Calculated properties

3C-carborundum, Mn at the Si position, 3C polytype, charge -2, spin 5/2, about Td symmetry, nucleus: Mn with 4 C at 2.06 Å, part of the defect and with the most spin
functional: r²SCAN on HSE06 geometries
net spin on the atom (in its Voronoi cell): 3.969 electrons

Si$_3$N$_4$ with an overlayer of SiO$_2$, O atom (bonded to 3 Si at 1.78 to 1.92 Å; 4.4 Å from the defect's centre; 1.7 Å into the amorphous SiO2 from the interface) at an O vacancy (charge +2; 5.2 Å into the amorphous SiO2 from the interface) in a stack
functional: PBEsol ΔSCF on HSE06 geometries
remark: atoms' shifts narrowly missed their lab check; one small model of the interface; not converged with the cell's size
core-level O 1s binding-energy shift (relative to the same atom without the defect): 2.72 eV
initial-state part of the O 1s shift (relative to the same atom without the defect): 3.14 eV